m-hafnium oxide ([100]–[010] shear strain: +3%) was studied in r2SCAN+SOC, where its calculated Eg equals 4.59 eV. When unstrained HfO2 (monoclinic, P21/c) is measured, the band gap is 5.7 eV.